Simulation summary

gas-phase reaction In(C5Me5) → In + C5Me5 by a collision-limit estimate on CCSD(T)//PBE0-D3(BJ) (remark: not checked against measurements; spin-orbit coupling is treated only roughly) → log10 of an upper bound on the high-pressure rate constant in s⁻¹ at 200 °C -13.4, log10 of an upper bound on the high-pressure rate constant in s⁻¹ at 300 °C -8.0, log10 of an upper bound on the high-pressure rate constant in s⁻¹ at 400 °C -4.2
orthorhombic titanium disilicide (TiSi₂) (Cmcm), silicon self-interstitial (Siᵢ) by r2SCAN meta-GGA (remark: this method missed its lab check on diffusion in compounds) → energy barrier for migration in the a direction, E_m 0.81 eV, diffusion activation energy Q along the a axis, defect formation plus migration, stoichiometric composition at 300 °C 5.07 eV, activation energy for migration along [010] 1.45 eV, activation energy for diffusion along b (formation + migration), stoichiometric crystal at 300 °C 5.71 eV, migration energy E_m (∥ c) 1.02 eV, Q∥c (formation plus migration), stoichiometric crystal at 300 °C 5.28 eV
gas-phase ligand-exchange intermediate (reactants HfCl₄ + Al(CH₃)₃, products Hf(CH₃)Cl₃ + Al(CH₃)₂Cl), 2S+1 = 1, both reactant-side and product-side bonds present by ωB97M-V//ωB97X-D3(BJ) (remark: not checked against measurements) → H(298 K) − ΣH(free reactants, 298 K) -72.8 kJ/mol
amorphous In-Zn mixed oxide with a molar In-to-Zn ratio of 1:1, O atom (bonded to 3 In and 1 Zn; 3.51 Å from the defect) at interstitial H (charge +1; as a hydroxyl; nearest metals In at 2.6 Å, In at 2.6 Å, In at 2.7 Å, In at 2.8 Å and In at 2.8 Å) by r2SCAN meta-GGA (remark: such values missed their lab check; a learned potential made the glass; includes a lasting rearrangement of the glass) → ¹⁷O QCC (C_Q) 1.84 MHz, η (EFG) 0.73
gas-phase dissociative electron attachment e⁻ + MgCl(OiPr) → MgCl⁻ + OiPr by PBE0-D3(BJ)//ωB97X-D3(BJ) (remark: not checked against measurements) → 0 K thermochemical threshold energy 2.31 eV
orthorhombic K₂Au₃ (Immm), relaxed using the r2SCAN functional, a the shortest axis and c the longest by HSE06 + Boltzmann transport with a constant mean free path (remark: the same calculation in r2SCAN missed its lab check; a component's sign depends on the scattering that is assumed; so anisotropic that a polycrystal's value can lie far from the mean) → ordinary low-field Hall coefficient R_H for B ∥ a at 295 K (negative for electrons) -4.95 ×10⁻¹⁰ m³/C, low-field Hall coefficient R_0 for H ∥ b at T = 295 K -6.02 ×10⁻¹⁰ m³/C, normal Hall coefficient at 295 K in a weak magnetic field parallel to c (negative for n-type conduction) 0.280 ×10⁻¹⁰ m³/C, directionally averaged low-field Hall coefficient R_0 at T = 295 K -3.56 ×10⁻¹⁰ m³/C
gaseous SiHI2⁻, singlet, anion of: diiodosilyl radical by ωB97X-D3(BJ) → silicon–hydrogen distance 1.520 angstrom, distance from the silicon centre to a ligand iodine atom 2.586 angstrom, ∠H–Si–I 92 degrees, bond angle ∠(I–Si–I) 99 degrees
gas-phase dissociative ionization e⁻ + BBr3(OMe2) → BBr2(OMe2) + Br⁺ + 2 e⁻ by ωB97M-V//ωB97X-D3(BJ) (remark: not checked against measurements) → 0 K thermochemical threshold energy 15.82 eV
aqueous half-reaction [VOCl2(H2O)3] + H⁺ + e⁻ ⇌ [VCl2(OH)(H2O)3] by LC-ωPBE-D3(BJ)/SMD//B3LYP-D4 with no outer waters (remark: the same calculation in ωB97M-V/SMD missed its lab check; the method's mean absolute error on like measurements is 0.44 V) → E° vs SHE 0.49 V
bare (110)-oriented tungsten surface, surface W atom (bonded to 10 W, and to Hf of the adsorbate; 0.1 Å below the adsorbate-free surface's top heavy atom) beside intact adsorbed HfF4, surface concentration Γ = 0.88 nm⁻² by r2SCAN ΔSCF on r2SCAN+rVV10 geometries (remark: its lab check passed, but had no case like this) → Fermi-referenced W 4f7/2 XPS binding energy calibrated to a single measured peak 30.73 eV, W 4f7/2 relative binding energy (substrate line set to zero) -0.66 eV, ΔBE_initial(W 4f7/2) vs. substrate peak -0.58 eV, core-hole screening contribution to the W 4f7/2 BE shift relative to the substrate signal -0.08 eV
aluminum nitride (AlN) (P6₃mc), ordered alloy with gallium at a site fraction x = 1/6 on the aluminum sublattice, wurtzite phase, neutral Al₅GaN₆ cell with P31m symmetry, under uniaxial tensile stress in the [0001] direction by r2SCAN meta-GGA → strain energy at 15% tensile strain 238.7 meV/atom, strain energy at 16.2% tensile strain 271.6 meV/atom, strain energy at 17.5% tensile strain 259.4 meV/atom
interstitial B at the coincidence interface of tetragonal MoSi2(110) with two sheets of graphene, most stable interstitial site, one solute atom per 0.71 nm², matched at 4:13 surface cells, rotated by 13.9°, graphene strained by 2.1% and 1.8% by r2SCAN+rVV10 (remark: not checked against measurements; an idealized interface, with no sites tried inside the graphene) → ΔE for moving the solute from an interstitial site in bulk MoSi₂ to the segregation site (negative = downhill) -1.84 eV
atomic Cl adsorbed on Ni(111) by RPBE//rev-vdW-DF2 (remark: the same calculation in rev-vdW-DF2 missed its lab check on binding energies) → harmonic Gibbs free energy of adsorption at 10 Pa and 200 °C -2.03 eV, harmonic Gibbs free energy of adsorption at 10 Pa and 300 °C -1.82 eV, harmonic Gibbs free energy of adsorption at 10 Pa and 400 °C -1.61 eV
amorphous In-Ga-Zn oxide (In:Ga:Zn = 1:1:4), Zn atom (bonded to 4 O at 1.92 to 1.97 Å), defect-free, quenched sample 1 by r2SCAN meta-GGA (remark: such values missed their lab check; a learned potential made the glass) → ⁶⁷Zn quadrupole coupling constant (C_Q) 15.0 MHz, η (EFG) 0.37
gas-phase reaction Rh(MeCp)(cod) → Rh(cod) + MeCp, cod: 1,5-cyclooctadiene by a collision-limit estimate on r2SCAN-D4//PBE0-D3(BJ) (remark: not checked against measurements) → log10 of an upper bound on the high-pressure rate constant in s⁻¹ at 200 °C -20.2, log10 of an upper bound on the high-pressure rate constant in s⁻¹ at 300 °C -13.0, log10 of an upper bound on the high-pressure rate constant in s⁻¹ at 400 °C -7.9
monoclinic IGZO (InGaZnO₄) (P2/m), gold at the gallium position (AuGa), Ga and Zn ordered in rows, charge 0, atom: Zn with 5 O at 1.91 to 2.42 Å, 3.7 Å from the defect by r2SCAN meta-GGA → net Bader charge on Zn in the ground state 1.32 e, defect-induced change in the Bader charge on zinc -0.01 e
hydroxylated α-Al₂O₃ (0001) facet with bridge-bonded OH at a surface concentration of 15.3/nm², Al atom (bonded to 3 Cl, and to O of the surface) of intact adsorbed AlCl3, surface concentration Γ = 0.73 nm⁻² by PBEsol ΔSCF on r2SCAN+rVV10 geometries (remark: its lab check passed, but had no case like this) → Al 2p3/2 relative binding energy (substrate line set to zero) 2.11 eV
Hacac adsorbed on Si-terminated IrSi(011) (axes b < a < c), Hacac: acetylacetone (enol) by r2SCAN+rVV10//rev-vdW-DF2 (remark: the same calculation in rev-vdW-DF2 missed its lab check on binding energies) → harmonic Gibbs free energy of adsorption at 10 Pa and 200 °C -0.64 eV, harmonic Gibbs free energy of adsorption at 10 Pa and 300 °C -0.34 eV, harmonic Gibbs free energy of adsorption at 10 Pa and 400 °C -0.04 eV
Ru (0001), bare, tricarbonyl(1,3-cyclohexadiene)ruthenium adsorbed on a full inhibitor layer of trimethoxy(propyl)silane (bound by Si(nPr)(OMe)3 → SiC6H15O3* + ½ H2; 1.9 per nm²), less one molecule per cell,, 1.57 nm² supercell by transition-state theory on r2SCAN+rVV10 (remark: not checked against measurements; with estimated vibrations) → Arrhenius activation energy of molecular desorption at 250 °C 1.01 eV, log10(ν_des / s⁻¹) for desorption of the intact molecule at 250 °C 18.1, log10 of the molecular desorption rate constant in s⁻¹ at 150 °C 6.0, log10 of the molecular desorption rate constant in s⁻¹ at 250 °C 8.3, log10 of the molecular desorption rate constant in s⁻¹ at 350 °C 9.9
non-crystalline Ga₂O₃, O atom (bonded to 4 Ga; 3.38 Å from the defect) at interstitial H (charge -1; as a hydroxyl; nearest metals Ga at 2.4 Å, Ga at 2.6 Å, Ga at 2.7 Å, Ga at 2.8 Å and Ga at 2.9 Å) by r2SCAN meta-GGA (remark: not checked against measurements; a learned potential made the glass; metals trap two of the electrons, and in HSE06 such forms are almost never as stable as charge +1; includes a lasting rearrangement of the glass; without the cell's charged background, about 0.2 eV higher per unit of positive charge; with the core hole its sign may differ) → initial-state ΔBE(O 1s) vs. the O mean in the defect-free film 0.14 eV, initial-state ΔBE(O 1s) vs. the same atom without the defect -0.40 eV
Cu (111), bare, reaction [C4H9O3P]H* + RuCp2 → [C4H9O3P]Ru(C5H5)* + CpH (RuCp2 = bis(cyclopentadienyl)ruthenium) at a full inhibitor layer of butylphosphonic acid (bound by BuPO3H2 → PC4H10O3* + ½ H2; 5.4 per nm²), less one molecule per cell,, 10 Pa gas pressure, 1.48 nm² cell by transition-state theory on r2SCAN+rVV10 (remark: not checked against measurements; a higher saddle may lie on the way; from a constrained structure, not a true saddle; the product can fall back, so it assumes a further step that takes 1 s; the reference layer relaxed to a lower form; with estimated vibrations) → base-10 logarithm of the per-site net rate in s⁻¹ at 150 °C, assuming no competing reactions -33.3, base-10 logarithm of the per-site net rate in s⁻¹ at 250 °C, assuming no competing reactions -28.2, base-10 logarithm of the per-site net rate in s⁻¹ at 350 °C, assuming no competing reactions -23.1
polar orthorhombic Hf₀.₅Zr₀.₅O₂ whose cation sites are 12.5% Al and 6.25% Ce, with 3.12% of the O sites vacant to compensate, no applied stress, one SQS realization with cell contents Hf₁₃Zr₁₃Al₄Ce₂O₆₂ by DFT-LDA (remark: not checked against measurements) → average ion-clamped dielectric constant ε_∞ 5.28
gas-phase electron-impact dissociative ionization e + IrOF₂ → IrOF⁺ + F + 2e by B2GP-PLYP-D3(BJ)//ωB97X-D3(BJ) (remark: not checked against measurements; spin-contaminated) → 0 K thermochemical threshold energy 13.89 eV
gas-phase reaction W(NtBu)2(NMe2)2 + NH3 → W(NtBu)2(NH2)(NMe2) + HNMe2 by ωB97M-V//PBE0-D3(BJ) (remark: not checked against measurements; the barrier from the reactants' complex may be much higher) → apparent enthalpy barrier of the single step at 298 K, relative to infinitely separated reactants 51.8 kJ/mol, single-step activation free energy from separated reactants at 298 K and 1 bar 102 kJ/mol, single-step activation free energy from separated reactants at 500 K and 1 bar 136 kJ/mol, single-step activation free energy from separated reactants at 700 K and 1 bar 169 kJ/mol
surface reaction Al(CH₃)₂Cl₂* + Cu* → Al(CH₃)Cl₂* + Cu(CH₃)* on the Al-terminated (001) surface of θ-CuAl₂ by harmonic transition-state theory on rev-vdW-DF2 (remark: this method missed its lab check on barriers; the surface itself rearranges) → lg(k_f/s⁻¹) at 200 °C, site-normalised, unit coverages 2.5, lg(k_f/s⁻¹) at 300 °C, site-normalised, unit coverages 4.3, lg(k_f/s⁻¹) at 400 °C, site-normalised, unit coverages 5.6, lg(k_rev/s⁻¹) at 300 °C, site-normalised, unit coverages 3.1
H/Rh(111) adlayer system with atomic H, surface cell area 1.01 nm² by optB88-vdW//rev-vdW-DF2 → average formation energy per adsorbate at a coverage of 13.9 nm⁻², relative to gas-phase H₂ -0.43 eV, average formation energy per adsorbate at a coverage of 15.9 nm⁻², relative to gas-phase H₂ -0.43 eV, average formation energy per adsorbate at a coverage of 19.9 nm⁻², relative to gas-phase H₂ -0.29 eV, average formation energy per adsorbate at a coverage of 23.8 nm⁻², relative to gas-phase H₂ -0.20 eV
gas-phase reaction AlCl2(NEt2) → AlCl2 + NEt2 by a collision-limit estimate on ωB97M-V//PBE0-D3(BJ) (remark: not checked against measurements) → log10 of an upper bound on the high-pressure rate constant in s⁻¹ at 200 °C -23.2, log10 of an upper bound on the high-pressure rate constant in s⁻¹ at 300 °C -15.7, log10 of an upper bound on the high-pressure rate constant in s⁻¹ at 400 °C -10.5
CH₃C(CH)NCHCHNC(CH₃)CH₃(ads) → CH₃C(CH)NCHCHNC(CH₂)CH₃(ads) + H(ads) on NiAl(110) with mixed Al/Ni termination by r2SCAN+rVV10//rev-vdW-DF2 (remark: not checked against measurements) → Δ_rE for separately adsorbed species 0.07 eV
4H-SiC(0001), with one H on each top Si atom, after adsorbing 12.2 O per nm², removal of one surface atom as CO2(g), 0.98 nm² cell by r2SCAN+rVV10 (remark: not checked against measurements; a rebuilt layer, which a real surface needn't reach; an upper bound; on the hexagonally stacked one of this polytype's two terraces) → energy of removal at the most favourable site found, using surface ligands where any are needed 9.33 eV
diamond cubic Si (Fd-3m), As on Si's site next to Se on Si's site, net spin 0 μB at charge +1 and 1 μB at charge 0 by HISS (remark: such values missed their lab check) → E_em for electron capture at q = +1 (vertical, if radiative) 0.09 eV, vertical optical transition energy for electron ionization at q = 0 0.16 eV, vertical transition energy for radiative hole capture, initial charge state 0 1.26 eV, vertical excitation energy from the VBM to the defect level, initial charge state +1 1.32 eV
glassy MgSiO₃, reaction Si-O + H2O → Si-OH + H-O of one molecule with one Si-O bond, for one representative 1.62 Å Si–O bond, attacked Si coordinated by 4 O, leaving O by 2 Si, Si–O–Si angle 122° by PBE0-D3(BJ) on r2SCAN+rVV10 geometries (remark: barely checked against measurements; a learned potential made the glass; other bonds change too; probably about 0.2 eV too low, to judge by coupled cluster on molecules; the search is unsure in glasses with a metal; the highest of 2 saddles; includes the molecule's move from another atom, where it may react more easily; the attacked bond doesn't fully break) → reaction barrier measured from the molecule's most stable state beside the bond 1.71 eV
gaseous CuBr, name: copper monobromide by CCSD(T)//ωB97X-D3(BJ) (remark: includes a large, rough spin-orbit shift) → IE_v 9.56 eV